Q: What does r2SCAN on HSE06 geometries give for a nearest-neighbor Mg_Hf–N_O pair in HZO (HfZrO₄) (Pc) (polar orthorhombic phase, Hf and Zr in alternate (001) planes, charge +2, spin 1/2, on the O site with 2 Hf and 1 Zr at a mean 2.11 Å, about C1 symmetry, nucleus: Zr with 7 O at 2.09 to 2.29 Å, 3.02 Å from the atom with the most spin) (remark: the isotropic part is numerically unsure by about 3 MHz; the isotropic part lacks core polarization; in a test radical the isotropic part was over 25% off the all-electron value)?
A: The isotropic ⁹¹Zr HFCC is -21.2 MHz.